C14H14AgN5O2 (P2/c) by r2SCAN+rVV10 => shortest C–H distance 1.08 Å, shortest O–N distance 1.25 Å, shortest C–N distance 1.30 Å, first-neighbor distance r(C–C) 1.38 Å, shortest Ag–N distance 2.21 Å
rhombohedral Zn3CuNi4 (#166) by DFT (r2SCAN) => shortest Ni–Zn distance 2.43 Å, shortest Ni–Cu distance 2.46 Å
MgHf2TiN4 (Imma) by DFT (r2SCAN) => shortest Ti–N distance 2.19 Å, shortest Hf–N distance 2.20 Å, shortest Mg–N distance 2.20 Å
tetragonal MnCaF4 (#140) by r2SCAN+U => shortest Mn–F distance 2.12 Å, shortest Ca–F distance 2.33 Å
orthorhombic AgNb4O13As (#63) by DFT (r2SCAN) => shortest As–O distance 1.69 Å, shortest Nb–O distance 1.81 Å, shortest Ag–O distance 2.23 Å
HfCoPd2 (P4/mmm) by DFT (r2SCAN) => shortest Hf–Co distance 2.75 Å, first-neighbor distance r(Pd–Pd) 2.75 Å
ZrWAl (R-3m) by DFT (r2SCAN) => first-neighbor distance r(W–W) 2.66 Å, first-neighbor distance r(Al–Al) 2.68 Å, shortest W–Al distance 2.68 Å, shortest Zr–Al distance 3.04 Å, shortest Zr–W distance 3.10 Å
C15H9F5N2O2 (P-1) by r2SCAN+rVV10 => shortest H–N distance 1.02 Å, shortest C–H distance 1.08 Å, shortest C–O distance 1.23 Å, shortest C–F distance 1.32 Å, first-neighbor distance r(C–C) 1.38 Å